Calculated properties

Q: What does DFT (LDA) give for 2H-cesium nickel fluoride (compare: structure)?
A: The LDA-calculated energy gap is 0.92 eV.

Task: estimate the DFT (LDA) result for intermetallic Hf3Pt4 in R-3, no. 148 (compare: elements).
Answer: LDA-calculated energy gap 0.00 eV